DFT results

[SCAN] Ti₃Ta₂NbC₆ (P2/m, #10) (remark: doubtful: it includes the strain energy of another functional's geometry): heat of formation = -0.89 eV per atom
[PBE+D3(BJ)] Sb₄Se₃STe₂ (Pm, #6): mixing energy relative to Sb₂Se₂Te and Sb₂S₂Te in the R3m structure = -1.239 meV per atom
[PBEsol] CoPd, (11-20) film, roughly 8 Å in thickness, outermost Pd sites occupied by Cu: electron work function = 4.58 eV
[PBEsol] ordered Hf₀.₅Zr₀.₅Se₂ (I4̄m2, #119): unit cell dimension a = 5.278 angstrom, lattice constant c = 10.95 angstrom, theoretical density = 6.379 g/cm3, nearest-neighbor distance averaged over all atoms = 2.637 angstrom, shortest interatomic distance = 2.633 angstrom
[PW91] Ti₂CrN₃(010) surface (Immm, #71), 6.3 Å slab: electron work function = 3.24 eV
[PBEsol] 4H-SiC(101̄0) surface, 8.0 Å thick hydrogen-passivated film: CBM depth below vacuum = 2.38 eV
[PBE] HfZr2CN2 (Imm2), (010) surface, 9.2 Å film: surface energy = 1.44 J m⁻²
[HSEsol] HfTiS4 (P2/m): theoretical energy band gap = 0.74 eV